crystal & space group & theory & theoretical electronic band gap E$_g$ with SOC included [eV] \\
\hline
SrCo2Sb2 & I4/mmm & r2SCAN meta-GGA & 0.00 \\
Ba6 Br2 Se1 Te3 & C2/m, #12 & r2SCAN+rVV10 & 0.00 \\
La3Sn2Ge2 & Immm & r2SCAN meta-GGA & 0.00 \\
Ir1 Pd2 Sc8 & C2/m, #12 & r2SCAN meta-GGA & 0.00 \\
La3 Sn2 Zn1 & Pnma, #62 & r2SCAN meta-GGA & 0.00 \\
Pt2IrSe6 & C2/m & r2SCAN+rVV10 & 0.00 \\
Ba1 Ru1 Sn4 & I4/mcm, #140 & r2SCAN meta-GGA & 0.00 \\
Au4 In2 Sc3 Zn2 & P-3m1, #164 & r2SCAN meta-GGA & 0.00 \\
Ir4InSb12 & Im-3 & r2SCAN meta-GGA & 0.00 \\
In1 La1 Pt4 & Cmmm, #65 & r2SCAN meta-GGA & 0.00 \\
Ca3Ni6IrB2 & R-3m & r2SCAN meta-GGA & 0.00 \\
FrTi3F9 & C2/m & r2SCAN+U & 0.00 \\